Calculations on the [MoO(OH)₃(H₂O)] species in an aqueous medium (distorted trigonal bipyramidal, doublet) with B3LYP-D4/C-PCM with no outer waters yield a bond length from Mo to oxo of 1.694 Å, a shortest bond length from Mo to hydroxide of 1.934 Å, a longest bond length from Mo to hydroxide of 1.941 Å and a bond length from Mo to water of 2.186 Å.